## Al(CH3)2Cl(a) → Al(CH3)Cl(a) + CH3(a) on the nickel (111) surface
optB88-vdW//rev-vdW-DF2 results
remark: this method puts whole depositions too far uphill; a bond is so stretched that an adsorbate may be little more than its pieces; a pose with a barely broken bond is lower
reaction energy (each species adsorbed separately): -0.44 eV

## non-crystalline Al2O3 with 7.2 surface OH groups per square nanometer, reaction Mo(CO)6 → Mo(CO)5* + CO at a full inhibitor layer of methanethiol (bound by MeSH + OH* → CH3S* + H2O; 4.5 per nm²), 1.11 nm² of surface per supercell
HSE06-D3(BJ)//r2SCAN+rVV10 results
remark: not checked against measurements; one patch of a glass that a learned potential made; the slab has a lower form
reaction energy (from the separated reactants to the adsorbed products): 1.14 eV
reaction energy (from the separated reactants to the separated products): 1.34 eV

## CCN* → CN* + C* on Rh(111)
RPBE//rev-vdW-DF2 results
remark: not checked against measurements
reaction energy (each species adsorbed separately): 0.32 eV

## clean tungsten (110) surface, reaction HfCp2Me2 → Hf(C5H5)2Me* + Me* (HfCp2Me2 = bis(cyclopentadienyl)dimethylhafnium) at a full inhibitor layer of 3-hexyne (bound by hexyne → C6H9* + ½ H2; 3.4 per nm²), less one molecule per cell,, 1.48 nm² of surface per supercell
r2SCAN+rVV10 results
remark: not checked against measurements; other bonds change too
reaction energy (from the separated reactants to the adsorbed products): 0.44 eV

## the reaction Al(CH3CH(CH2)CH3)* + H* → Al* + CH3CH(CH3)CH3* on Al-terminated γ-TiAl(110)
RPBE//rev-vdW-DF2 results
remark: this method puts whole depositions too far uphill
reaction energy (each species adsorbed separately): 0.69 eV

## Al(CH3CH(CH2)CH3)2Cl* → Al(CH3CH(CH2)CH3)2* + Cl* on the Al/Ni-terminated NiAl(110) surface
RPBE//rev-vdW-DF2 results
remark: this method puts whole depositions too far uphill
reaction energy (each species adsorbed separately): 0.18 eV

## clean copper (111) surface, reaction RuCp2 → C10H9Ru* + H* (by C-H scission; RuCp2 = bis(cyclopentadienyl)ruthenium) at a full inhibitor layer of 3-hexyne (bound by hexyne → C6H9* + ½ H2; 2.7 per nm²), less one molecule per cell,, 1.48 nm² of surface per supercell
r2SCAN+rVV10 results
remark: not checked against measurements; the inhibitors move aside, over an unknown barrier
reaction energy (from the separated reactants to the adsorbed products): -0.52 eV

## surface dissociation step AlHCl2* + * → AlHCl* + Cl* on Al/Sc-terminated Al3Sc(111)
RPBE//rev-vdW-DF2 results
remark: this method puts whole depositions too far uphill
reaction energy (each species adsorbed separately): -0.22 eV

## SiF2I2(a) → SiFI2(a) + F(a) on the Si-terminated (111) face of CoSi2
r2SCAN+rVV10//rev-vdW-DF2 results
remark: not checked against measurements
reaction energy (each species adsorbed separately): -0.79 eV

## reaction Mo(N(CH3)2)4* → Mo(CH3NCH2)(N(CH3)2)3* + H* on Mo(110)
r2SCAN+rVV10//rev-vdW-DF2 results
remark: this method puts whole depositions too far uphill
reaction energy (each species adsorbed separately): -1.30 eV

## CH2C* dissociation into CH2* and C* on the Al-terminated Al3Ta(110) surface
RPBE//rev-vdW-DF2 results
remark: not checked against measurements
reaction energy (each species adsorbed separately): 0.88 eV

## reaction SiCH3(a) → CH3(a) + Si(a) on TaSi2(10-12) (Si termination)
rev-vdW-DF2 results
remark: not checked against measurements
reaction energy (each species adsorbed separately): 0.25 eV

## ethylcyclopentadiene dehydrogenation (EtCpH* → EtCp* + H*) on Ir(211), EtCpH: 1-ethylcyclopentadiene
RPBE//rev-vdW-DF2 results
remark: not checked against measurements
reaction energy (each species adsorbed separately): -0.21 eV

## Ge(001)-(2×1):H surface, apart from the reacting sites, reaction SiH2Cl* + H* → SiH2* + HCl(g) (elimination from an adsorbed fragment; the group's Cl leaves with the other site's H) at neighbouring atoms of two dimers in one row (Ge-SiH2Cl and Ge-H), slab model with a 2.56 nm² lateral cell
r2SCAN+rVV10 results
remark: not checked against measurements
reaction energy (to the separated products, at the best site found): 1.89 eV

## dissociation of adsorbed CH2CH2OH into adsorbed CHCH2OH and H on Co(0001)
r2SCAN+rVV10//rev-vdW-DF2 results
remark: not checked against measurements
reaction energy (each species adsorbed separately): -0.08 eV

## non-crystalline SiO2 with 4.1 surface OH groups per square nanometer, reaction toluidine → C7H8N* + H* (by N-H scission, opening one of the surface's Si-O bonds; toluidine = p-toluidine), 1.45 nm² of surface per supercell
r2SCAN+rVV10 results
remark: not checked against measurements; one patch of a glass that a learned potential made; the slab has a lower form
reaction energy (from the separated reactants to the adsorbed products): -0.32 eV